{"formula": "InAlPSb", "sg": "R3m", "case": "+4.5% biaxial strain in the (0001) plane", "xc": "DFT-PBE", "remark": "doubtful", "density of states within about 0.2 eV of the Fermi energy [states/eV per atom]": 0.059}
{"formula": "orthorhombic Sb₂SSeI₂", "sg": "#31", "case": "-3% (001) biaxial strain", "xc": "PBE+D3(BJ)", "CBM effective mass [m_0]": 0.27}